Simulation summary

amorphous InGaZnO4, O atom (bonded to 1 In, 1 Ga and 2 Zn; 3.21 Å from the defect) at an O vacancy (charge +2; the missing O was bonded to 2 Ga and 1 Zn; nearest metals Ga at 2.1 Å, Zn at 2.2 Å, Ga at 2.6 Å, Zn at 3.0 Å and In at 3.2 Å) / r2SCAN (remark: not checked against measurements; a learned potential made the glass; without the cell's charged background, about 0.2 eV higher per unit of positive charge; with the core hole its sign may differ) / initial-state contribution to the O 1s binding energy shift from the average over O atoms in the defect-free film: 0.76 eV / O 1s BE shift (initial state only, same atom, defective minus pristine): 0.17 eV